Within HISS, missing O atom with 2 H atoms added, near the boundary of amorphous HfO2 on amorphous InGaZn4O7 (in the amorphous HfO2, 0.2 Å away from interface 1) (remark: one site in one model; one charge is only metastable; a nearby site is lower; a lower state of another sort isn't counted; includes a wider rearrangement of the stack; the same calculation in HSE06 missed its lab check) is found to have a Fermi level above the amorphous InGaZn4O7 VBM at which charge states +2 and +1 have equal formation energy of 6.92 eV and a Fermi level above the amorphous InGaZn4O7 VBM at which charge states +2 and 0 have equal formation energy of 4.33 eV.
interstitial O near the a-Al2O3/a-InGaZn4O7 interface (1.4 Å from interface 2 in the amorphous Al2O3 layer, with 2 Al and 1 In nearest neighbors at charge +1 versus 2 Al and 1 In at charge -2) was studied in TASK (remark: one site in one model; one charge is only metastable; the glass itself may hold the carrier; the defect moves or rebonds away from this site; the same calculation in HSE06 missed its lab check), where its Fermi level above the amorphous InGaZn4O7 VBM at which charge states +1 and 0 have equal formation energy equals -0.18 eV.